First-principles data

BiOSbSr<sub>4</sub> [I4mm, tetragonal] by DFT (r2SCAN) (remark: without LO-TO splitting) => highest optical phonon frequency at Γ 283 1/cm
BaSrTe2O8 [R-3] by DFT-PBEsol (remark: without LO-TO splitting) => highest optical phonon frequency at Γ 788 1/cm
AuGaS<sub>2</sub> [I-42d, tetragonal], keeping the AgGaS<sub>2</sub> lattice by MACE-MPA-0 (machine-learned potential) (remark: without LO-TO splitting) => highest optical phonon frequency at Γ 295 1/cm
InMoZr<sub>2</sub> [P4/mmm, tetragonal] by hybrid DFT (HSE06) (remark: without LO-TO splitting) => highest optical phonon frequency at Γ 239 1/cm